Q: What does HSE06 give for Li2BaSrBi2 in P-3m1?
A: The unit cell dimension a is 4.948 angstrom, the c-axis lattice parameter is 8.845 angstrom, the ρ is 5.815 g/cm^3, the ⟨d_NN⟩ is 3.097 angstrom and the shortest interatomic distance is 2.862 angstrom.

Task: estimate the PBEsol result for Pd2AgSn4 in C2/m.
Answer: unit cell dimension a 7.529 angstrom, lattice constant b 4.357 angstrom, c-axis lattice parameter 9.556 angstrom, ρ 8.736 g/cm^3, ⟨d_NN⟩ 2.729 angstrom and average distance from Ag to its 8 nearest neighbors 2.865 angstrom

Task: estimate the r2SCAN result for As substituting for Si in Ag3SiTe4 in I-42m (1 in 5).
Answer: unit cell dimension a 6.260 angstrom, c-axis lattice parameter 12.55 angstrom, doped-site bond distance d_avg, averaged over the 4 nearest neighbours 2.645 angstrom and per-atom volume change ΔV/V_0 0.629 %

Task: estimate the r2SCAN result for an Au_Zn center in ZnSnPAs in I212121 (1 in 8).
Answer: unit cell dimension a 5.727 angstrom, lattice constant b 5.756 angstrom, c-axis lattice parameter 11.65 angstrom, doped-site bond distance d_avg, averaged over the 4 nearest neighbours 2.472 angstrom and per-atom volume change ΔV/V_0 0.452 %

Task: estimate the r2SCAN result for a Co_Cr center in InCrO2 in R-3m (1 in 7) (remark: doubtful: the run may have ended in a false, metastable or unconverged electronic or spin state).
Answer: unit cell dimension a 3.004 angstrom, c-axis lattice parameter 19.45 angstrom, doped-site bond distance d_avg, averaged over the 6 nearest neighbours 2.033 angstrom and per-atom volume change ΔV/V_0 0.042 %

Task: estimate the r2SCAN result for In2AlTe4 in I-42m.
Answer: unit cell dimension a 6.912 angstrom and c-axis lattice parameter 10.78 angstrom

Task: estimate the HSE06 result for SrAgSBr in P4/nmm.
Answer: unit cell dimension a 5.090 angstrom, c-axis lattice parameter 8.081 angstrom, ρ 4.877 g/cm^3, ⟨d_NN⟩ 2.871 angstrom and average distance from S to its 4 nearest neighbors 2.663 angstrom

Q: What does r2SCAN give for an As_Sn center in Cu2Sn in P4/nmm (1 in 8)?
A: The unit cell dimension a is 3.893 angstrom, the c-axis lattice parameter is 6.144 angstrom, the doped-site bond distance d_avg, averaged over the 9 nearest neighbours is 2.644 angstrom and the per-atom volume change ΔV/V_0 is -1.092 %.

Task: estimate the r2SCAN result for P substituting for O (1-fold site) in ZnSeO3 in Pnma (8.33% P).
Answer: unit cell dimension a 6.047 angstrom, lattice constant b 7.882 angstrom, c-axis lattice parameter 5.208 angstrom, mean nearest-neighbor distance d_NN of the dopant site 2.219 angstrom and per-atom volume change ΔV/V_0 8.332 %

Task: estimate the r2SCAN result for a Se_S center (site 1 of 3) in a sheet of FeNb2S6 (1 in 18).
Answer: unit cell dimension a 3.315 angstrom, lattice constant b 17.71 angstrom, thickness excluding van der Waals radii 3.623 angstrom, doped-site bond distance d_avg, averaged over the 3 nearest neighbours 2.548 angstrom and per-atom area change ΔA/A_0 0.488 %

Task: estimate the PBEsol result for LaCo4Ga in P-6m2.
Answer: unit cell dimension a 5.114 angstrom and c-axis lattice parameter 3.811 angstrom

Task: estimate the r2SCAN result for Pb substituting for Mo (6-fold site) in WMo9Ge6 in C2 (1 in 18).
Answer: unit cell dimension a 11.00 angstrom, lattice constant b 9.795 angstrom, c-axis lattice parameter 5.270 angstrom, doped-site bond distance d_avg, averaged over the 6 nearest neighbours 2.913 angstrom and per-atom volume change ΔV/V_0 3.943 %

Task: estimate the r2SCAN result for a Co_Ni center (6-fold site) in LaNiIn in P31m (1 in 9).
Answer: unit cell dimension a 7.593 angstrom, c-axis lattice parameter 4.022 angstrom, doped-site bond distance d_avg, averaged over the 6 nearest neighbours 2.712 angstrom and per-atom volume change ΔV/V_0 -0.153 %

Task: estimate the r2SCAN result for MgNiSn2 in Cmmm.
Answer: unit cell dimension a 4.596 angstrom, lattice constant b 11.92 angstrom and c-axis lattice parameter 3.091 angstrom

Q: What does r2SCAN give for a Sb_V center in A15 V3Ir (1 in 24)?
A: The unit cell dimension a is 4.781 angstrom, the doped-site bond distance d_avg, averaged over the 14 nearest neighbours is 2.832 angstrom and the per-atom volume change ΔV/V_0 is 1.558 %.

Task: estimate the PBEsol result for LiBa2Fe2N3 in C2/c.
Answer: unit cell dimension a 6.738 angstrom, lattice constant b 11.59 angstrom and c-axis lattice parameter 6.599 angstrom

Q: What does r2SCAN+rVV10 give for a Bi_Te center in ordered WSe1.5Te0.5 in Pmm2 (1 in 4)?
A: The unit cell dimension a is 3.332 angstrom, the lattice constant b is 13.68 angstrom, the c-axis lattice parameter is 5.812 angstrom, the doped-site bond distance d_avg, averaged over the 3 nearest neighbours is 2.869 angstrom and the per-atom volume change ΔV/V_0 is 0.442 %.

Task: estimate the r2SCAN result for Li substituting for Zn in Sr4Zn in I4/mmm (1 in 5).
Answer: unit cell dimension a 4.080 angstrom, c-axis lattice parameter 27.29 angstrom, doped-site bond distance d_avg, averaged over the 8 nearest neighbours 3.537 angstrom and per-atom volume change ΔV/V_0 1.725 %

Q: What does PBEsol give for Ir2NiO6 in P42/mnm?
A: The unit cell dimension a is 4.430 angstrom, the c-axis lattice parameter is 9.247 angstrom, the ρ is 9.867 g/cm^3, the ⟨d_NN⟩ is 1.915 angstrom and the shortest interatomic distance is 1.915 angstrom.

Q: What does r2SCAN give for an Ag_Hg center in Cd2HgS3 in Cc (1 in 6)?
A: The unit cell dimension a is 7.219 angstrom, the lattice constant b is 12.44 angstrom, the c-axis lattice parameter is 7.228 angstrom, the doped-site bond distance d_avg, averaged over the 4 nearest neighbours is 2.523 angstrom and the per-atom volume change ΔV/V_0 is -0.693 %.

Task: estimate the r2SCAN result for a Pd_Au center (site 3 of 3) in La2Au4CuGa3 in P-4m2 (5% Pd).
Answer: unit cell dimension a 4.500 angstrom, c-axis lattice parameter 10.14 angstrom, doped-site bond distance d_avg, averaged over the 5 nearest neighbours 2.501 angstrom and per-atom volume change ΔV/V_0 -0.113 %

Task: estimate the HSE06 result for SiO2 in C2/c.
Answer: unit cell dimension a 14.00 angstrom, lattice constant b 5.010 angstrom, c-axis lattice parameter 8.885 angstrom and lattice angle β of the conventional cell 129.0 degrees

Q: What does PBEsol give for a Co_Ni center in hexagonal Ni3In (1 in 18)?
A: The unit cell dimension a is 5.266 angstrom, the c-axis lattice parameter is 4.168 angstrom, the doped-site bond distance d_avg, averaged over the 12 nearest neighbours is 2.594 angstrom and the per-atom volume change ΔV/V_0 is 0.072 %.

Task: estimate the r2SCAN result for CoPTe in P213.
Answer: unit cell dimension a 5.829 angstrom, ρ 7.296 g/cm^3, ⟨d_NN⟩ 2.384 angstrom and shortest interatomic distance 2.324 angstrom

Task: estimate the PBEsol result for a Bi_Sn center (site 3 of 3) in ScFe6Sn6 in P6/mmm (1 in 18).
Answer: unit cell dimension a 5.295 angstrom, c-axis lattice parameter 8.751 angstrom, doped-site bond distance d_avg, averaged over the 8 nearest neighbours 2.833 angstrom and per-atom volume change ΔV/V_0 0.588 %

Task: estimate the r2SCAN result for a Nb_Te center in Li2MnTeO6 in R3 (1 in 4).
Answer: unit cell dimension a 4.991 angstrom, c-axis lattice parameter 13.13 angstrom, doped-site bond distance d_avg, averaged over the 6 nearest neighbours 1.977 angstrom and per-atom volume change ΔV/V_0 0.767 %

Task: estimate the HSE06 result for ordered Cd0.2Zn0.8Se0.4Te0.6 in R3m.
Answer: unit cell dimension a 4.274 angstrom, c-axis lattice parameter 52.68 angstrom, ρ 5.468 g/cm^3, ⟨d_NN⟩ 2.576 angstrom and shortest interatomic distance 2.465 angstrom

Q: What does r2SCAN give for In substituting for Au in A15 Zr3Au in Pm-3n (1 in 8)?
A: The unit cell dimension a is 5.523 angstrom, the doped-site bond distance d_avg, averaged over the 12 nearest neighbours is 3.131 angstrom and the per-atom volume change ΔV/V_0 is 0.823 %.

Task: estimate the r2SCAN result for an In_Au center (site 1 of 2) in Au3Ag in I4/mmm (1 in 24).
Answer: unit cell dimension a 4.131 angstrom, c-axis lattice parameter 8.242 angstrom, doped-site bond distance d_avg, averaged over the 12 nearest neighbours 2.931 angstrom and per-atom volume change ΔV/V_0 0.617 %

Q: What does r2SCAN give for BaMnIrAs2 in I-4m2 (remark: not the ground state)?
A: The unit cell dimension a is 4.045 angstrom and the c-axis lattice parameter is 13.28 angstrom.

Task: estimate the r2SCAN result for In7AsSb6 in I-4m2.
Answer: unit cell dimension a 4.599 angstrom and c-axis lattice parameter 45.31 angstrom

Q: What does r2SCAN give for a Ti_V center (site 1 of 2) in TaV3Mo4 in Pmmm (1 in 12)?
A: The unit cell dimension a is 3.117 angstrom, the lattice constant b is 4.417 angstrom, the c-axis lattice parameter is 8.717 angstrom, the doped-site bond distance d_avg, averaged over the 8 nearest neighbours is 2.688 angstrom and the per-atom volume change ΔV/V_0 is 0.554 %.